First-principles data

PBEsol predicts that a Ta$_{4}$Mo(101) slab in I4/mmm (film 9.5 angstroms in thickness) has a work function of 3.78 eV. PBEsol gives Y$_{2}$Ni$_{4}$AuAs$_{3}$ in P$\bar{4}$m2 a density of states within about 0.4 eV of the Fermi level of 0.612 states/eV per atom. TASK gives a calcium nitride hydride(110) slab in Fd$\bar{3}$m (film 8.8 angstroms in thickness) an ionization potential of 1.71 eV. HISS predicts that the (10-10) surface of AlNbC2 in R-3m (9.0 Å film) has a calculated band gap of 0.00 eV. r2SCAN gives a v$_{As}^{0}$ center (site 2 of 4) in In$_{6}$NPAs$_{4}$ in Pm (24-atom supercell, referenced to the pure elements) a formation energy of 2.38 eV. r2SCAN gives a v$_{Ga}^{0}$ center in Ba$_{3}$AuGa in Fmmm (30-atom simulation cell) a mean outward shift of the defect site's first shell of neighbours of -0.016 Å and a largest shift of a host atom of 0.149 Å. r2SCAN predicts that an ordered GaP$_{0.5}$Sb$_{0.5}$(010) slab in Cm (film 4.1 angstroms in thickness) has a calculated band gap of 1.69 eV. LDA+SOC predicts that a Zr$_{U}$ center in U$_{2}$Co$_{2}$In in P4/mbm (substitution level 1/12) (remark: doubtful: it includes the strain energy of another functional's geometry) has a substitution energy of -1.16 eV. EAM (force field) predicts that NiAu$_{4}$Cu$_{5}$ in P4/mmm (remark: without LO-TO splitting) has a highest zone-center phonon of 235 cm-1. r²SCAN+rVV10 predicts that a CaCoNiSi$_{2}$(100) slab in I$\bar{4}$m2 (film 3.9 angstroms in thickness) (remark: doubtful) has a density of states within about 0.2 eV of the Fermi level of 0.635 states/eV per atom. rVV10 predicts that a free-standing 2D crystal of Te$_{2}$Se in P6$_{3}$mc (2L) has a cleavage energy of 0.51 J/m2. PBEsol predicts that a CaCuP$_{2}$(100) slab in Cmcm (film 10.2 angstroms in thickness) has a work function of 3.89 eV. HSE12s predicts that the (0001) surface of RhPt2Al4 in R-3m (13.7 Å film) (remark: doubtful: it includes the strain energy of another functional's geometry) has a surface energy of 1.57 J/m2. HSE06 gives CaBiO$_{3}$ in P2$_{1}$/c a lattice constant a of 5.739 Å, a lattice constant b of 5.992 Å, a lattice constant c of 10.08 Å, a density of 6.902 g/cm³, a mean distance to the nearest neighbour of 2.167 Å and a β of the conventional cell of 124.5 °. TM predicts that Mg$_{4}$La$_{2}$PdAu in Amm2 has a density of states within about 0.4 eV of the Fermi level of 0.613 states/eV per atom. optPBE-vdW gives a Pt$_{2}$Cu$_{3}$(110) slab in P4$_{2}$/m (film 8.2 angstroms in thickness) a calculated band gap of 0.00 eV. rVV10 predicts that a free-standing 2D crystal of ordered WSe$_{0.5}$Te$_{1.5}$ in P2/m (4L) has an ionization potential of 4.57 eV. SOGGA gives the (10-10) surface of Y6PdBi2 in P-62m (21.7 Å film) a density of states within about 0.2 eV of the Fermi level of 1.375 states/eV per atom. r2SCAN gives a Pb$_{In}$ center in silver indium selenide in R$\bar{3}$m (substitution level 1/7) a density of states within about 0.4 eV of the Fermi level of 0.359 states/eV per atom. r2SCAN gives the (100) surface of YCoGe2 in Cmcm (6.1 Å film) a surface energy of 1.46 J/m2. r2SCAN gives HgAlGaTe$_{2}$Se$_{2}$ in P1 an electron effective mass of 0.16 m_e. HSE06 predicts that a v$_{Se}^{0}$ center in a sheet of Ni$_{5}$SiSe$_{2}$ (32-atom supercell, referenced to the pure elements) (remark: doubtful: it includes the strain energy of another functional's geometry) has a formation energy of 2.11 eV. PBEsol predicts that Ba2MgCd in P4/mmm has a density of states within about 0.4 eV of the Fermi level of 0.885 states/eV per atom, a shear modulus (Hill average) of 11.85 GPa, a Young's modulus (Hill average) of 29.78 GPa, a highest zone-centre vibration of the computed cell of 164.4 cm⁻¹, an energy of mixing from BaMg and BaCd in the Pmma structure of 6.006 meV/atom and a Poisson's ratio (Hill average) of 0.256. vdW-DF3-opt2 predicts that an As$_{Ga}^{0}$ center (site 2 of 3) in In$_{5}$Ga$_{3}$As$_{4}$Sb$_{4}$ in P1 (32-atom supercell, referenced to the pure elements) (remark: doubtful: it includes the strain energy of another functional's geometry) has a formation energy of 1.28 eV. HSE12 predicts that a (100)-oriented film of Tc$_{2}$P$_{3}$ (thickness ~10 Å, Sb replacing the outermost P atoms) has a work function of 4.72 eV. r²SCAN+SOC gives CePdSb in P6$_{3}$/mmc a density of states within about 0.2 eV of the Fermi level of 0.312 states/eV per atom, a largest spin moment on one atom of 0.967 μB and a largest orbital moment on one atom, in size of 0.190 μB. When CePdSb (phase not stated) is measured, the ordered moment is 0.9 μB (for Ce, low temperature). PET-MAD-S 1.6+D3(BJ) (machine-learned potential) predicts that ZrPt$_{2}$S$_{2}$Se$_{4}$ in Cm has a shear modulus (Hill average) of 19.71 GPa, a Young's modulus (Hill average) of 50.05 GPa and a Poisson's ratio (Hill average) of 0.269. HSE03 gives Ga$_{4}$P$_{2}$SbAs in Pm (remark: doubtful: it includes the strain energy of another functional's geometry) an energy of mixing from Ga2PSb and Ga2PAs in the Pmc21 structure of 15.04 meV/atom. PET-MAD-S 1.6 (machine-learned potential) gives CsAlTe$_{2}$ in I4/mcm a bulk modulus of 19 GPa. HISS gives Y$_{2}$Rh$_{2}$Zn in Immm a calculated band gap of 0.00 eV. rev-vdW-DF2 gives a Bi$_{Ge}$ center (next to 5 Ge, 2 Mo and 3 W) in ordered W$_{0.2}$Mo$_{0.8}$Ge$_{2}$ in Fmmm (substitution level 1/30) (remark: doubtful: it includes the strain energy of another functional's geometry) a substitution energy of 2.33 eV. r2SCAN gives Ti$_{2}$PtAl$_{3}$ in P6$_{3}$/mmc a volume of 15.7 Å³/atom.